formula  symmetry  case  method  remark  enthalpy of formation [eV per atom]  experimental value
PbCdZn2Se4  P3m1  -  vdW-DF-cx  -  -0.48  -
ZrTiSn2Se2  P4mm  -  r²SCAN  -  -0.77  -
LiO4Cl  P42/nmc  -  GGA-PBEsol  -  -0.62  LiO4Cl (orthorhombic, Pnma): formation enthalpy -384 kJ/mol, or -0.6633 eV/atom (298 K)
Hf3NbC2N2  R3m  -  r2SCAN+D3(BJ)+SOC  doubtful: it includes the strain energy of another functional's geometry  -1.44  -
Hg3S2Te  Cc  Cc order  mBEEF  doubtful: it includes the strain energy of another functional's geometry  -0.17  -
RhGe4  P3121  -  r²SCAN  -  -0.13  -
Ta2Ge  I4/mmm  -  r2SCAN+SOC  -  -0.19  -
WRu6Ti5  Cmmm  -  r²SCAN  -  -0.66  -
TaNTe  P4/nmm  -  rVV10  -  -0.61  -
BaSrRu2O6  Imm2  -  MACE-MPA-0 (machine-learned potential)  -  -1.88  -
Ir2CoRuSi2  P3m1  -  r2SCAN-L  doubtful: it includes the strain energy of another functional's geometry  -0.30  -
Ni2Ag2Sn3  Amm2  -  GGA-PBEsol  -  0.06  -